Calculated properties

Task: estimate the r2SCAN meta-GGA result for RhSn2 (space group I4/mcm).
Answer: E_form -0.36 eV/atom

Task: estimate the r2SCAN+U+rVV10 result for Cs2PbMnBr6 (space group P-3m1).
Answer: E_form -1.53 eV/atom

Task: estimate the r2SCAN+rVV10 result for C6H10N8O8Zn3 (space group P21/c).
Answer: E_form -0.62 eV/atom

Task: estimate the r2SCAN meta-GGA result for Ba8Au2S (space group C2/m).
Answer: E_form -0.69 eV/atom